optB88-vdW//r²SCAN+rVV10 predicts that the reaction MoO2Cl2 → MoO2Cl2* (in which the surface's O-Si bond parts) at a full inhibitor layer of butanethiol (bound by BuSH → C4H9S* + H*; 0.7 per nm²) on dried a-SiO2 substrate with strained Si exposed at the surface and free OH at 1.4 groups/nm² (1.45 nm² cell) (remark: not checked against measurements; an unconfirmed saddle; one patch of a glass that a learned potential made; the slab has a lower form) has a ΔETS (vs. separated reactants) of -0.58 eV and an Ea from the adsorbed state of 0.16 eV.